DFT results

- Ti3SiC in Pnma: r2SCAN (remark: metallic, and in good metals electrons carry most of the heat) bulk over shear modulus 1.42, longitudinal sound speed 8.49 km/s, transverse sound speed 5.12 km/s, mean sound speed 5.66 km/s, Debye temperature 709 K, minimum lattice thermal conductivity 1.8 W/(m K)
- orthorhombic AgRhO3 in Pmma: r2SCAN (remark: metallic, and in good metals electrons carry most of the heat) bulk over shear modulus 3.61, longitudinal sound speed 5.46 km/s, transverse sound speed 2.46 km/s, mean sound speed 2.77 km/s, Debye temperature 364 K, minimum lattice thermal conductivity 1.1 W/(m K)
- monoclinic Sr2Fe2Si2C in C2/m: r2SCAN (remark: metallic, and in good metals electrons carry most of the heat) bulk over shear modulus 1.24, longitudinal sound speed 4.96 km/s, transverse sound speed 3.09 km/s, mean sound speed 3.41 km/s, Debye temperature 382 K, minimum lattice thermal conductivity 0.88 W/(m K)
- orthorhombic Ba3Ag2Au in Cmmm: r2SCAN (remark: metallic, and in good metals electrons carry most of the heat) bulk over shear modulus 2.30, longitudinal sound speed 2.56 km/s, transverse sound speed 1.34 km/s, mean sound speed 1.50 km/s, Debye temperature 139 K, minimum lattice thermal conductivity 0.28 W/(m K)
- TiNbCuAu in P4mm: r2SCAN (remark: metallic, and in good metals electrons carry most of the heat) bulk over shear modulus 3.25, longitudinal sound speed 4.81 km/s, transverse sound speed 2.25 km/s, mean sound speed 2.53 km/s, Debye temperature 300 K, minimum lattice thermal conductivity 0.82 W/(m K)
- tetragonal Ba3Sc2S6 in I4/mmm: r²SCAN+rVV10 bulk over shear modulus 2.10, longitudinal sound speed 4.83 km/s, transverse sound speed 2.61 km/s, mean sound speed 2.91 km/s, Debye temperature 287 K, minimum lattice thermal conductivity 0.62 W/(m K)
- monoclinic Sr(BF4)2 in C2/m: r2SCAN bulk over shear modulus 3.22, longitudinal sound speed 4.51 km/s, transverse sound speed 2.12 km/s, mean sound speed 2.38 km/s, Debye temperature 315 K, minimum lattice thermal conductivity 0.96 W/(m K)
- tetragonal YScMgCo in P4mm: r2SCAN (remark: metallic, and in good metals electrons carry most of the heat) bulk over shear modulus 1.54, longitudinal sound speed 5.12 km/s, transverse sound speed 3.02 km/s, mean sound speed 3.35 km/s, Debye temperature 357 K, minimum lattice thermal conductivity 0.80 W/(m K)
- Ca2Ni4AsP3 in P-4m2: r2SCAN (remark: metallic, and in good metals electrons carry most of the heat) bulk over shear modulus 2.37, longitudinal sound speed 5.97 km/s, transverse sound speed 3.10 km/s, mean sound speed 3.47 km/s, Debye temperature 421 K, minimum lattice thermal conductivity 1.1 W/(m K)
- tetragonal VCo2Zn in P4/mmm: r2SCAN (remark: metallic, and in good metals electrons carry most of the heat) bulk over shear modulus 1.86, longitudinal sound speed 6.08 km/s, transverse sound speed 3.40 km/s, mean sound speed 3.78 km/s, Debye temperature 495 K, minimum lattice thermal conductivity 1.4 W/(m K)
- orthorhombic V5Rh6Ga in Immm: r2SCAN (remark: metallic, and in good metals electrons carry most of the heat) bulk over shear modulus 2.07, longitudinal sound speed 6.23 km/s, transverse sound speed 3.38 km/s, mean sound speed 3.77 km/s, Debye temperature 471 K, minimum lattice thermal conductivity 1.3 W/(m K)
- rhombohedral NiCoTe6 in R-3: r2SCAN (remark: metallic, and in good metals electrons carry most of the heat) bulk over shear modulus 3.02, longitudinal sound speed 3.59 km/s, transverse sound speed 1.72 km/s, mean sound speed 1.94 km/s, Debye temperature 201 K, minimum lattice thermal conductivity 0.47 W/(m K)
- orthorhombic Ba3NbP3O in Pnma: r²SCAN+rVV10 bulk over shear modulus 2.52, longitudinal sound speed 4.05 km/s, transverse sound speed 2.06 km/s, mean sound speed 2.31 km/s, Debye temperature 221 K, minimum lattice thermal conductivity 0.47 W/(m K)
- PbO in I4/m: r²SCAN+rVV10 bulk over shear modulus 2.91, longitudinal sound speed 1.94 km/s, transverse sound speed 0.94 km/s, mean sound speed 1.06 km/s, Debye temperature 112 K, minimum lattice thermal conductivity 0.27 W/(m K)
- lapieite (CuNiSbS3): r2SCAN bulk over shear modulus 2.07, longitudinal sound speed 4.25 km/s, transverse sound speed 2.30 km/s, mean sound speed 2.57 km/s, Debye temperature 288 K, minimum lattice thermal conductivity 0.70 W/(m K)
- trigonal Bi4SiTe7 in P-3m1: r²SCAN+rVV10 bulk over shear modulus 1.51, longitudinal sound speed 2.85 km/s, transverse sound speed 1.69 km/s, mean sound speed 1.87 km/s, Debye temperature 173 K, minimum lattice thermal conductivity 0.34 W/(m K)